DFT results

Compound	Space group	System	Theory	Result
Mg₂ZnAs₂	P3m1	-	r²SCAN	highest polar LO phonon frequency 317 cm-1
Mg₅Pd₁₀Si₁₆	F4̄3m	-	r²SCAN	dω/dP of the highest-frequency phonon 7.8 cm-1/GPa; γi of the highest-frequency mode 1.99; smallest Gruneisen parameter of phonon modes at 50 cm-1 and above 0.3; B 124 GPa
CuZn₂AlSe₄	I4̄2m	-	r²SCAN	percentage lattice strain Δa/a at 1% volume dilatation 0.34; linear strain along c (%) per 1% increase in volume 0.31
AgSbTeO6	P-31c	at 300 K	r²SCAN	median vg (heat carriers, lowest-κ direction) 1.1 km/s; median phonon lifetime (heat-carrying modes, minimum-κ direction) 7.0 ps